Simulation summary

PBEsol predicts that the neutral point defect V_Ti in ordered Hf₀.₅Ti₀.₅O₂ in Pc, no. 7 (24-atom cell, from the pure elements) has a formation energy of 15.44 eV.
r2SCAN predicts that SnGe2SiO8 in C2/m has a unit cell dimension a of 8.783 angstrom, a b of 5.852 angstrom and a c of 4.470 angstrom.
r2SCAN predicts that a sheet of TaS2 (remark: doubtful) has a DOS within ~0.4 eV of E_F of 0.601 states/eV per atom.
PET-OMAD-S (machine-learned potential) gives an intermetallic PbBi(0 0 1) slab in Fm-3m, no. 225 (6.4 Å film) a surface energy γ of 0.14 J m-2.
PBE gives ordered Sc₀.₇₅In₀.₂₅N in P2₁/m, no. 11 a unit cell dimension a of 5.576 angstrom, a b of 3.239 angstrom, a c of 10.70 angstrom, a D_calc of 5.328 g/cc, an average nearest-neighbor distance of 2.250 angstrom and a cell angle beta (conventional cell) of 99.64 degrees.
PBEsol predicts that Ta substituting for W in hP12-WB2 in P63/mmc (25% Ta) has a DOS within ~0.4 eV of E_F of 0.262 states/eV per atom.
PBEsol gives a Mo₂Ti₂CN(1 0 0) slab in Imm2, no. 44 (4.2 Å film) an average nearest-neighbor distance of 2.027 angstrom, a distance between the top and bottom atomic planes of the slab of 2.573 angstrom and a minimum nearest-neighbour distance of 1.964 angstrom.
PBE predicts that a (111)-oriented film of intermetallic La₃In (about 9 Å thick, with Al for the outermost In) has an average nearest-neighbor distance of 3.384 angstrom, an out-of-plane distance between the outermost atoms of 5.801 angstrom and a nearest-neighbour distance from a substitution site to the rest of the slab of 3.340 angstrom.
PBEsol predicts that the point defect Rh_Ir in skutterudite IrSb₃ (1 in 8) has a theoretical energy of the lowest unoccupied state relative to the highest occupied state of 0.066 eV.
SevenNet-l3i5 (machine-learned potential) predicts that N substituting for O (site 3 of 4) in BaSrTi2O6 in P4mm (1 in 18) has a substitutional energy of 4.94 eV.
PBEsol gives the (110) surface of Li2RhGa in F-43m (6.3 Å film) a surface energy γ of 1.12 J m-2.
PBEsol gives the titanium niobium germanide TiNbGe₄ in F222, no. 22 a DOS within ~0.4 eV of E_F of 0.345 states/eV per atom.
LDA predicts that Sb substituting for Se (site 2 of 3) in Ge5S7Se3 in P3m1 (1 in 12) has a DOS within ~0.4 eV of E_F of 0.163 states/eV per atom.
PBE predicts that the titanium iridium oxide TiIr₃O₈ in P2/m, no. 10 has a unit cell dimension a of 4.565 angstrom, a b of 3.147 angstrom and a c of 9.138 angstrom.
MACE-MPA-0+D3(BJ) (machine-learned potential) gives MoWSe₃Te in P2/m, no. 10 a bulk modulus B_0 of 58 GPa.
PBE gives SnSi₂C₃ in Imm2, no. 44 a lowest zone-centre optic mode frequency (negative when imaginary) of 191.7 cm-1.